{"compound": "Ba2GaSnAs", "space_group": "P21/m", "system": "electrons", "method": "r2SCAN+SOC", "remark": "The undoped crystal's own electrons and holes change the coefficient by 10 μV/K or more up to 10¹⁹ per cm³ at 300 K, up to 10²⁰ at 600 K and up to 10²⁰ at 900 K, and the second set's often at heavier doping and lower temperature too. Those values, of which some even have their sign reversed, hang on the gap, and on giving electrons and holes the same relaxation time. r2SCAN usually makes a gap too narrow. HSE06 gives these bands a gap of 0.22 eV", "Seebeck coefficient at 900 K (doping 1e+18 per cm³) [μV/K]": 16, "Seebeck coefficient at 900 K (doping 1e+19 per cm³) [μV/K]": 9, "Seebeck coefficient at 900 K (doping 1e+20 per cm³) [μV/K]": -65, "Seebeck coefficient at 900 K (doping 1e+21 per cm³) [μV/K]": -100}